{"formula": "Rh", "sg": "Fm-3m", "case": "step along [011] on the (100) surface, unreconstructed, monatomic height", "xc": "r²SCAN+rVV10 on rescaled PBEsol geometries", "remark": "not checked against measurements; not resolved from the numerical error", "step interaction parameter A (E_int/L = A/w² for step length L and terrace width w) [meV Å]": 159}
{"formula": "an isolated pair of neutral Ni and Nb atoms", "case": "lowest electronic state found, relative to the separate atoms", "xc": "scalar-relativistic MP2", "remark": "not checked against measurements; less sure, as one determinant describes the pair poorly", "interaction energy at a separation of 0.8 Å [eV]": 300.9, "interaction energy at a separation of 0.9 Å [eV]": 174.7, "interaction energy at a separation of 1 Å [eV]": 103.6}
{"formula": "reaction Mo(CH2CHCH2)Cp(CO)2* → Mo(CH2CHCH)Cp(CO)2* + H* on Mo(110) precovered with 1.1 (Cp) per nm²", "case": "slab area 1.75 × 10⁻¹⁴ cm² per cell", "xc": "r²SCAN+rVV10//rev-vdW-DF2", "remark": "the same calculation in rev-vdW-DF2 missed its lab check on clean surfaces' barriers", "saddle-point energy with respect to the gaseous reactant [eV]": -5.10, "ΔETS relative to the clean surface (gas-phase reference for both) [eV]": -0.26}
{"formula": "2nd TS for Si-C cleavage with HF2⁻(aq) as the etching species and the Si(NH2)3-CH2SiH3 cluster standing in for SiCN", "case": "3 further explicit waters, etchant at 1 mol/L, associative path; at this point: Si-O forms and H transfer", "xc": "ωB97M-V/SMD//B3LYP-D4", "Wiberg bond index (WBI) for the Si-C bond to the departing group": 0.77, "q_IAO(central Si) [e]": 1.71, "intrinsic atomic orbital (IAO) charge of the departing carbon [e]": -1.08, "Wiberg bond order of the Si–O bond being formed": 0.12}
{"formula": "amorphous SiO2 with 4.1 OH per nm²", "case": "reaction O-[C3H9Si]* + Hf(NEtMe)4 → O-Hf(NEtMe)3* + [C3H9Si]NEtMe (Hf(NEtMe)4 = tetrakis(ethylmethylamido)hafnium) at a full inhibitor layer of (dimethylamino)trimethylsilane (bound by SiMe3(NMe2) + H* → SiC3H9* + C2H7N; 2.8 per nm²), 1.45 nm² cell", "xc": "ωB97M-V//r²SCAN+rVV10", "remark": "not checked against measurements; one patch of a glass that a learned potential made; the slab has a lower form", "final-state energy with products adsorbed, relative to reactants at infinite separation [eV]": -0.45, "net reaction energy with reactants and products at infinite separation [eV]": -0.38}
{"formula": "H/Si(001)-(2×1) with one subsurface Ge atom under the active site", "case": "reaction Ge2H6(g) + H* → GeH3* + GeH4(g) (exchange with a surface group; the molecule's Ge atom gives one of its own H atoms to the leaving group, and takes the surface's) at a surface Si atom, slab model with a 2.36 nm² lateral cell", "xc": "r²SCAN+rVV10", "change in zero-point energy on adsorption, before reaction [eV]": 0.03, "zero-point correction to ΔE_rxn, from the separated reactants to the separated products [eV]": -0.02}
{"formula": "SiHI2 adsorbed on Si-terminated PtSi(011) (axes b < a < c) precovered with 3.8 CH2CHCH2 per nm²", "case": "1.58 nm² cell", "xc": "RPBE//rev-vdW-DF2", "remark": "the same calculation in rev-vdW-DF2 missed its lab check on clean surfaces", "formation energy w.r.t. HI(g) + SiH4(g) + H2(g) [eV]": -1.05, "change in adsorbate binding energy from the clean surface (positive = weakened, negative = strengthened) [eV]": 0.80}
{"formula": "amorphous Si3N4 with surface densities of 4.3 NH2 and 4.3 NH per nm²", "case": "reaction N-H* + HfCp2Me2 → N-Hf(C5H5)2Me* + CH4 (HfCp2Me2 = bis(cyclopentadienyl)dimethylhafnium) at a full inhibitor layer of acetic acid (bound by AcOH + NH2* → C2H3O2* + NH3; 4.3 per nm²), 1.16 nm² of surface per supercell", "xc": "optB88-vdW//r²SCAN+rVV10", "remark": "not checked against measurements; from a constrained structure, not a true saddle; its edge-sharing tetrahedra may be unusually reactive; one patch of a glass that a learned potential made; the slab has a lower form", "transition-state energy relative to the separated reactants [eV]": 0.86, "activation barrier from the adsorbed state [eV]": 1.94, "ΔE‡ shift of the TS level by the inhibitor (inhibited − uninhibited, best site on each) [eV]": 0.90}
{"formula": "SiHCl3(ads) → SiHCl2(ads) + Cl(ads) on TiSi(210) (Si termination, b < c < a setting)", "xc": "RPBE//rev-vdW-DF2", "remark": "the barrier may be too low, as DFT didn't follow the whole path", "ETS − EIS, with the adsorbed reactant as initial state [eV]": 0.20, "saddle-point energy with respect to the gaseous reactant [eV]": -0.01}
{"formula": "amorphous In-Zn oxide (In:Zn = 1:2)", "case": "O atom (of those within 4 Å) whose 1s level changes most at interstitial H (charge -1)", "xc": "r²SCAN", "remark": "such values missed their lab check; a learned potential made the glass; some sites may ionize in a larger cell; some sites aren't minima in HSE06; some sites include a lasting rearrangement of the glass; most sites probably have a lower form", "mean absolute nuclear quadrupole coupling constant C_Q of oxygen-17 across 8 sites [MHz]": 2.71, "min abs(C_Q) of ¹⁷O over 8 sites [MHz]": 1.07, "¹⁷O C_Q magnitude (max of 8 sites) [MHz]": 4.87, "¹⁷O C_Q magnitude std. dev. (1σ, 8 sites) [MHz]": 1.17}
{"formula": "sinoite (Si2ON2)", "case": "Si-site Mo", "xc": "r²SCAN", "QTAIM charge of the Mo atom with the defect in the +2 charge state [e]": 2.51, "QTAIM charge of the Mo atom with the defect in the +1 charge state [e]": 2.28, "QTAIM charge of the Mo atom with the defect in the 0 charge state [e]": 2.03, "QTAIM charge of the Mo atom with the defect in the -2 charge state [e]": 1.52, "QTAIM charge of the Mo atom with the defect in the -3 charge state [e]": 1.40}
{"formula": "RuI3 adsorbed on Al-terminated RuAl(100)", "xc": "optB88-vdW//rev-vdW-DF2", "remark": "the same calculation in rev-vdW-DF2 missed its lab check; some starts fell apart, so it may be short-lived", "adsorption energy E_ads (negative = bound) [eV]": -5.76, "energy of formation from Ru(s), HI(g) and H2(g) [eV]": -4.35}
{"formula": "gaseous NbS", "case": "name: niobium monosulfide", "xc": "ωB97M-V without VV10//ωB97X-D3(BJ)", "μ_tot [D]": 5.32}
{"formula": "Ru(10-11) with adsorbed cyclo-C(CH2CH3)CH2CH2CH2CH2CH", "xc": "detailed balance with unit sticking on r²SCAN+rVV10//rev-vdW-DF2", "remark": "the same calculation in rev-vdW-DF2 missed its lab check on binding energies", "log10 k_des (s⁻¹) at 200 °C": -3.7, "log10 k_des (s⁻¹) at 300 °C": 0.1, "log10 k_des (s⁻¹) at 400 °C": 2.7}
{"formula": "ion-pair production in the gas phase (e + YOCl → YO⁺ + Cl⁻ + e)", "xc": "B2GP-PLYP-D3(BJ)//ωB97X-D3(BJ)", "remark": "not checked against measurements", "thermodynamic threshold energy at 0 K [eV]": 7.28}
{"formula": "SiH4 on the GaN(0001) surface with 3/4 ML OH and 1/4 ML H2O on the top Ga atoms", "case": "not dissociated, surface concentration 0.95E14 cm-2", "xc": "RPBE-D3//r²SCAN+rVV10", "remark": "not checked against measurements; the slab has an unscreened polarization field; the surface is metastable, as it has a lower form; at best metastable, as a reacted form is lower in r2SCAN+rVV10", "adsorption energy (negative if bound) [eV]": -0.19}
{"formula": "reaction TiCl4* + Si* → TiCl3* + SiCl* on Si-terminated C49-TiSi2(021) (axes a < c < b)", "xc": "RPBE//rev-vdW-DF2", "remark": "the barrier may be too low, as DFT didn't follow the whole path; DFT didn't follow the whole path", "reaction barrier referenced to the separately adsorbed reactants [eV]": 0.72}
{"formula": "isolated slab with 8 metal-atom layers built from bulk ferroelectric Pca21 Hf0.5Zr0.5O2 in the (011) orientation", "case": "polar c axis, layer-by-layer Hf/Zr ordering, 1 adsorbed H2O per face per 37 Å² surface unit cell", "xc": "LDA on r²SCAN+rVV10 geometries", "remark": "the same calculation in r2SCAN+rVV10 missed its lab check; includes the effect of the field from its faces' net charge; it may have no barrier to the lower form; rough, as the bare film leaves this phase; only metastable", "integral adsorption energy per H2O, starting from the uncovered film (negative for exothermic uptake) [eV]": -1.326}
{"formula": "CCC surface species on a TaSi2(10-12) slab with silicon termination", "xc": "r²SCAN+rVV10//rev-vdW-DF2", "remark": "the same calculation in rev-vdW-DF2 missed its lab check; the surface itself rearranges", "reaction energy of formation from gaseous CH4 and gaseous H2 [eV]": 4.80}
{"formula": "gas-phase dissociation HfCp2(NH2)2 → HfCp2(NH2) + NH2", "xc": "B2GP-PLYP-D3(BJ)//ωB97X-D3(BJ)", "remark": "not checked against measurements", "D_0 [eV]": 3.75}
{"formula": "CoCl2 (10-14)", "case": "reaction Co(acac)* + Cl* → Co vacancy + CoCl(acac)(g) at a top Co atom (originally bonded to 5 Cl), periodic surface cell, 1.49 nm² in area", "xc": "RPBE//r²SCAN+rVV10", "remark": "not checked against measurements", "energy change on desorption of the etch product [eV]": -0.12}
{"formula": "perovskite CaTiO3:Sn (4 Sn_Ti per 8 f.u.)", "case": "one special quasirandom structure, stress-free, space group P1", "xc": "r²SCAN+rVV10", "remark": "not checked against measurements", "ECoN(Ti)": 5.7, "maximum Ti displacement from the ideal position [Å]": 0.11, "mean bond distance around Sn [Å]": 2.047, "shortest nearest-neighbour bond length at Sn sites [Å]": 2.026, "ECoN(Sn)": 6, "maximum Sn displacement from the ideal position [Å]": 0.02}
{"formula": "amorphous InGaZnO4 surface with an OH density of 6.9 nm⁻²", "case": "reaction O-H* + O-SiH2(NHtBu)* → (O)2SiH2* + tBuNH2 (later ligand exchange; following O-H* + SiH2(NHtBu)2 → O-SiH2(NHtBu)* + tBuNH2; the grafted Si is bonded to one O of the surface), slab model with a 1.16 nm² lateral cell", "xc": "HSE06-D3(BJ)//r²SCAN+rVV10", "remark": "not checked against measurements; one patch of a glass that a learned potential made", "ΔEr at the best site identified, products at infinite separation [eV]": 0.33}
{"formula": "substitutional fluorine impurity (F_O) in amorphous In-Ga-Zn-O of composition In:Ga:Zn = 3:1:2", "case": "parent site O, CN = 3: Ga 1.90 Å, In 2.04 Å, In 2.20 Å, Fermi level: CBM, references: ½F2, ½O2", "xc": "r²SCAN", "remark": "a learned potential made the glass; not checked against measurements; one site in one model", "energy required to form the defect in charge state +1 [eV]": -1.62}
{"formula": "amorphous HfO2 surface with an OH density of 6.7 nm⁻²", "case": "inhibitor layer of hexanethiol (bound by HexSH + OH* → C6H13S* + H2O), 1.19 nm² of surface per supercell", "xc": "optB88-vdW//r²SCAN+rVV10", "remark": "r2SCAN+rVV10 missed its lab check on layers' densities and losses; one patch of a glass that a learned potential made", "reaction energy per newly adsorbed molecule as the surface density rises from 0 to 0.8 molecules/nm² [eV]": -0.47, "reaction energy per newly adsorbed molecule as the surface density rises from 0.8 to 1.7 molecules/nm² [eV]": -0.48, "reaction energy per newly adsorbed molecule as the surface density rises from 1.7 to 2.5 molecules/nm² [eV]": -0.03, "reaction energy per newly adsorbed molecule as the surface density rises from 2.5 to 3.3 molecules/nm² [eV]": -0.26}
{"formula": "AlCl3 adsorbed on 4H-SiC(0001), with one H on each top Si atom", "case": "coverage 1.02 per nm², intact", "xc": "HSE06-D3//r²SCAN+rVV10", "remark": "not checked against measurements", "E_ads (vs. ½ Al2Cl6) [eV]": 0.04}
{"formula": "gaseous Hf(NCO)4", "case": "name: tetrakis(isocyanato)hafnium", "xc": "PBE0-D3(BJ)//ωB97X-D3(BJ)", "remark": "not checked against measurements", "ionisation energy (vertical) [eV]": 10.61, "adiabatic ionization energy (AIE) [eV]": 10.53, "EA_v [eV]": 0.81, "adiabatic electron affinity (EA_a) [eV]": 1.20, "E(neutral) − E(anion) at the anion's equilibrium geometry [eV]": 2.63}
{"formula": "the reactant complex of the gas-phase abstraction NiCl2 + CH3 → NiCl + CH3Cl", "case": "doublet", "xc": "PW6B95-D3(BJ)//ωB97X-D3(BJ)", "remark": "not checked against measurements; spin-contaminated", "enthalpy at 298 K with respect to the infinitely separated reactants [kJ mol⁻¹]": -116.0}
{"formula": "free-standing monolayer 1H-MoS2 with a 21.8°, Mo-Mo-bonded 5-7 tilt boundary and one adsorbed Ti atom", "case": "relaxed adsorbed position, 120 atoms per periodic cell of the sheet", "xc": "r²SCAN+rVV10", "remark": "the cell has a second, opposite boundary", "highest occupied level relative to vacuum on the atom side [eV]": -5.34, "absolute LUMO level on the vacuum scale, atom side [eV]": -5.06}
{"formula": "process SF(g) + e⁻ → S⁺(g) + F(g) + 2e⁻", "xc": "CCSD(T)//ωB97X-D3(BJ)", "remark": "not checked against measurements", "thermodynamic threshold energy at 0 K [eV]": 13.79}
{"formula": "an isolated pair of neutral Mg and Ta atoms", "case": "lowest electronic state found, relative to the separate atoms", "xc": "scalar-relativistic CCSD(T)", "remark": "not checked against measurements; lacks spin-orbit coupling, which matters here", "interaction energy at a separation of 0.9 Å [eV]": 161.3, "interaction energy at a separation of 1 Å [eV]": 108.0, "interaction energy at a separation of 1.1 Å [eV]": 71.67, "interaction energy at a separation of 1.2 Å [eV]": 47.70, "interaction energy at a separation of 1.3 Å [eV]": 32.34, "interaction energy at a separation of 1.4 Å [eV]": 22.37}
{"formula": "gas-phase reaction e + AsHI → AsH + I⁺ + 2e", "xc": "r²SCAN-D4//ωB97X-D3(BJ)", "remark": "not checked against measurements", "thermodynamic threshold energy at 0 K [eV]": 12.53}